Calculations on kesterite SnZnAg₂Te₄ with the study of doping limits (r²SCAN+rVV10, against HSE06's band edges) yield a n-type doping limit below the conduction-band bottom of 0.29 eV and a p-type doping limit above the valence-band top of -0.04 eV.
With the study of doping limits (r²SCAN, against HSE06's band edges), we obtain for chalcopyrite silver gallium diselenide in #122 a n-type doping limit below the conduction-band bottom of 0.26 eV, a p-type doping limit above the valence-band top of -0.25 eV and a lower doping limit of -0.25 eV.
Calculations on wurtzite-derived cadmium germanium nitride with the study of doping limits (r²SCAN, against HSE06's band edges) yield a n-type doping limit below the conduction-band bottom of -1.15 eV, a p-type doping limit above the valence-band top of 1.43 eV and a lower doping limit of -1.15 eV.
Calculations on monoclinic KSbP₂S₆ in #4 with the study of doping limits (r²SCAN+rVV10, against HSE06's band edges) yield a n-type doping limit below the conduction-band bottom of 0.92 eV and a p-type doping limit above the valence-band top of 0.79 eV.
Calculations on B6As in R-3m with the study of doping limits (r²SCAN, against HSE06's band edges) yield a n-type doping limit below the conduction-band bottom of 0.148 eV and a p-type doping limit above the valence-band top of -0.86 eV.
With the study of doping limits (r²SCAN, against HSE06's band edges), we obtain for yavapaiite-type BaGeP₂O₈ a n-type doping limit below the conduction-band bottom of 1.79 eV.
Calculations on rhombohedral Ba₂PBr in #166 with the study of doping limits (r²SCAN+rVV10, against HSE06's band edges) yield a n-type doping limit below the conduction-band bottom of -0.799 eV and a p-type doping limit above the valence-band top of 0.74 eV.
Calculations on rhombohedral MgSbO₃ in #146 with the study of doping limits (r²SCAN, against HSE06's band edges) yield a n-type doping limit below the conduction-band bottom of 3.42 eV and a p-type doping limit above the valence-band top of 2.87 eV.